Calculated properties

We ran r2SCAN with spin-orbit coupling, ΔSCF scaled to measurement on orthorhombic La₂Ga₄O₉ (Pbam, orthorhombic) and found that its Bi³⁺ A-band absorption energy is 4.019 eV.